With r²SCAN + SOC, we obtain for C11H15ClN2O2 [P21/m] a band gap E$_{g}$ including spin-orbit coupling (r2SCAN) of 1.84 eV.
Calculations on cesium barium vanadium oxide (Cs$_{4}$BaV$_{6}$O$_{18}$) [R3c] with r²SCAN + SOC yield a band gap E$_{g}$ including spin-orbit coupling (r2SCAN) of 3.44 eV.